Calculated properties

Formula & Case & Functional & Remark & Result \\
\hline
Al$_2$O$_3$(1$\bar{1}$02) (α phase, clean surface) & ordered monolayer of the sulfonic acid C18H38O3S (R-SO3H → RSO3* + H*, R = octadecyl, H* on a surface anion), coverage 4.11 molecules nm⁻², 1 per surface cell & r2SCAN+rVV10 on rev-vdW-DF2 geometries & this kind of calculation missed its lab check; such changes were mostly too negative & WF shift vs. uncoated substrate (flat-band vacuum-level step) -1.10 eV \\
clean platinum (111) surface & ordered monolayer of the carboxylic acid C11H5F17O2 (R-COOH → RCOO* + ½ H2, R = 1H,1H,2H,2H-perfluorodecyl), coverage 2.5 molecules nm⁻², 1 per surface cell & optB88-vdW on rev-vdW-DF2 geometries & this kind of calculation missed its lab check; such changes were mostly too negative; noisy by about 0.05 eV & change in work function after coating (Δφ) 0.05 eV \\
bare NiAl(110) & ordered monolayer of the phosphonic acid C4H11O3P (R-PO(OH)2 → RPO3* + H2, R = butyl), 4.33 molecules per nm², 1 per cell & rev-vdW-DF2 & this kind of calculation missed its lab check; such changes were mostly too negative & change in work function after coating (Δφ) -2.10 eV \\
clean ruthenium (10$\bar{1}$0) surface & ordered monolayer of the amine C12H27N (R-NH2 → RNH2*, R = dodecyl), coverage 3.49 molecules nm⁻², 2 per surface cell & rev-vdW-DF2 & this kind of calculation missed its lab check; such changes were mostly too negative & change in work function after coating (Δφ) -2.34 eV \\
bare rutile SnO2(110) & ordered monolayer of the carboxylic acid C9H18O2 (R-COOH → RCOO* + H*, R = octyl, H* on a surface anion), 2.33 molecules per nm², 1 per cell & r2SCAN+rVV10 on rev-vdW-DF2 geometries & this kind of calculation missed its lab check; sensitive to the slab's thickness; such changes were mostly too negative & WF shift vs. uncoated substrate (flat-band vacuum-level step) -2.02 eV \\
bare Cu(100) & ordered monolayer of the alcohol C8H18O (R-OH → RO* + ½ H2, R = octyl), 5.26 molecules per nm², 2 per cell & optB88-vdW on rev-vdW-DF2 geometries & this kind of calculation missed its lab check; such changes were mostly too negative; noisy by about 0.05 eV & change in work function after coating (Δφ) -1.25 eV \\
clean silver (111) surface & ordered monolayer of the phosphonic acid C6H6F9O3P (R-PO(OH)2 → RPO3H* + ½ H2, R = 1H,1H,2H,2H-perfluorohexyl), coverage 2.78 molecules nm⁻², 1 per surface cell & rev-vdW-DF2 & this kind of calculation missed its lab check; such changes were mostly too negative & change in work function after coating (Δφ) 1.05 eV \\
bare ZnO(10$\bar{1}$0) in the wurtzite structure & ordered monolayer of the carboxylic acid C12H22O2 (R-COOH → RCOO* + H*, R = undec-10-enyl, H* on a surface anion), coverage 2.98 molecules nm⁻², 1 per surface cell & rev-vdW-DF2 & this kind of calculation missed its lab check; such changes were mostly too negative & WF shift vs. uncoated substrate (flat-band vacuum-level step) -0.55 eV \\
pristine GaN(10$\bar{1}$0) & ordered monolayer of the sulfonic acid C12H26O3S (R-SO3H → RSO3* + H*, R = dodecyl, H* on a surface anion), coverage 4.06 molecules nm⁻², 2 per surface cell & rev-vdW-DF2 & this kind of calculation missed its lab check; such changes were mostly too negative & WF shift vs. uncoated substrate (flat-band vacuum-level step) -0.10 eV \\
clean rhodium (111) surface & ordered monolayer of the carboxylic acid C12H25NO2 (R-COOH → RCOO* + ½ H2, R = 11-aminoundecyl), coverage 5.36 molecules nm⁻², 1 per surface cell & optB88-vdW on rev-vdW-DF2 geometries & this kind of calculation missed its lab check; such changes were mostly too negative; noisy by about 0.05 eV & change in work function after coating (Δφ) -2.10 eV \\
pristine RuAl(110) & ordered monolayer of the alcohol C8H18O (R-OH → RO* + ½ H2, R = octyl), coverage 3.99 molecules nm⁻², 1 per surface cell & rev-vdW-DF2 & this kind of calculation missed its lab check; r2SCAN+rVV10's magnetism here may be an artefact; such changes were mostly too negative & change in work function after coating (Δφ) -1.92 eV \\
bare monoclinic ZrO2(001) & ordered monolayer of the amine C10H6F17N (R-NH2 → RNH2*, R = 1H,1H,2H,2H-perfluorodecyl), 3.73 molecules per nm², 1 per cell & BEEF-vdW on rev-vdW-DF2 geometries & this kind of calculation missed its lab check; such changes were mostly too negative; the surface may rebuild to a lower form & WF shift vs. uncoated substrate (flat-band vacuum-level step) -1.37 eV \\